Q: What does r2SCAN+rVV10 give for the reaction Co* + 2 Cl* + 2 pyridine(g) → Co vacancy + CoCl2(py)2(g) (py = pyridine) at a top Co atom (originally bonded to 5 Cl) on CoCl2(10-14) surface (in-plane supercell area: 1.49 nm2) (remark: not checked against measurements)?
A: The overall reaction energy per atom removed is 0.12 eV.

Q: What does rev-vdW-DF2//r2SCAN+rVV10 give for the etch reaction Ru(s) + 2 Hacac(g) → Ru(acac)2(g) + H2(g) of solid ruthenium in P63/mmc (remark: only r2SCAN+rVV10 has a lab check's verdict)?
A: The overall reaction energy per atom removed is 2.58 eV.

Task: estimate the HSE06-D3(BJ)//r2SCAN+rVV10 result for the reaction Al* + 3 F* + 2 SiCl4(g) → Al vacancy + AlFCl2(g) + 2 SiFCl3(g) at a top Al atom (originally bonded to 5 F) on α-AlF3(11-20) slab (in-plane supercell area: 1.39 nm2) (remark: r2SCAN+rVV10 missed its lab check on which materials etch).
Answer: overall reaction energy per atom removed 3.35 eV

Task: estimate the r2SCAN+rVV10 result for the etch reaction Co(s) + Hacac(g) → Co(acac)(g) + 0.5 H2(g) of solid cobalt in P63/mmc.
Answer: overall reaction energy per atom removed 2.89 eV

Q: What does r2SCAN+rVV10 give for the reaction Zr* + 4 F* + Hhfac(g) → Zr vacancy + ZrF3(hfac)(g) + HF(g) at a top Zr atom (originally bonded to 6 F) on amorphous ZrF4 (in-plane supercell area: 1.39 nm2) (remark: this method missed its lab check on which materials etch; one site of one small amorphous model)?
A: The overall reaction energy per atom removed is 2.89 eV.

Task: estimate the ωB97M-V//r2SCAN+rVV10 result for the reaction Zr* + 4 F* + 4 CH4(g) → Zr(CH3)4(g) + 4 HF(g) at the added Zr atom (originally bonded to 6 F) on β-ZrF4(100) slab with one ZrF4 unit added (in-plane supercell area: 1.54 nm2) (remark: r2SCAN+rVV10 missed its lab check on which materials etch).
Answer: overall reaction energy per atom removed 11.88 eV

Task: estimate the r2SCAN+rVV10 result for the reaction Al* + 3 F* + HCOOH(g) → Al vacancy + AlF2(HCOO)(g) + HF(g) at a top Al atom (originally bonded to 2 O and 2 F) on amorphous Al2O3 film surface carrying 7.2 fluorine atoms per nm² (in-plane supercell area: 1.11 nm2) (remark: this method missed its lab check on which materials etch; one patch of a glass that a learned potential made; the surface is metastable, as it has a lower form).
Answer: overall reaction energy per atom removed 2.97 eV

Task: estimate the r2SCAN+rVV10 result for the etch reaction NiCl2(s) + NH3(g) → NiCl2(NH3)(g) of bulk solid NiCl2 in R-3m.
Answer: overall reaction energy per atom removed 1.30 eV

Task: estimate the ωB97M-V//r2SCAN+rVV10 result for the etch reaction MgCl2(s) + HI(g) → MgClI(g) + HCl(g) of bulk solid MgCl2 in R-3m (remark: only r2SCAN+rVV10 has a lab check's verdict).
Answer: overall reaction energy per atom removed 2.64 eV

Task: estimate the rev-vdW-DF2//r2SCAN+rVV10 result for the etch reaction Mo(s) + 2 HCOOH(g) → Mo(HCOO)2(g) + H2(g) of solid molybdenum in Im-3m (remark: only r2SCAN+rVV10 has a lab check's verdict).
Answer: overall reaction energy per atom removed 2.78 eV

Task: estimate the rev-vdW-DF2//r2SCAN+rVV10 result for the reaction Hf* + 4 Hhfac(g) → Hf vacancy holding 4 H + Hf(hfac)4(g) at a top Hf atom (originally bonded to 6 O) on clean (-111) facet of m-HfO2 (in-plane supercell area: 1.31 nm2) (remark: r2SCAN+rVV10 missed its lab check on which materials etch).
Answer: overall reaction energy per atom removed -2.74 eV

Task: estimate the HSE06-D3(BJ)//r2SCAN+rVV10 result for the etch reaction 1/2 La2O3(s) + 3 HCl(g) + 2 PMe3(g) → LaCl3(PMe3)2(g) + 1.5 H2O(g) of bulk solid La2O3 in P-3m1 (remark: only r2SCAN+rVV10 has a lab check's verdict; the last uptake includes an O atom's return to its site).
Answer: overall reaction energy per atom removed -1.77 eV